ZnPtF6 (zinc platinum fluoride) (R-3, No. 148)
functional: GGA-PBEsol
elastic Debye temperature: 282.7 K

LiGe2 (lithium germanide) (R-3m, No. 166)
functional: GGA-PBEsol
elastic Debye temperature: 299.6 K

Ca-Co-Au compound Ca2CoAu3 (C2/m, No. 12)
functional: PET-OMat-S (machine-learned potential)
elastic Debye temperature: 173.6 K

Zn2Ti2SnO8 (C2/m)
functional: GGA-PBEsol
elastic Debye temperature: 428.8 K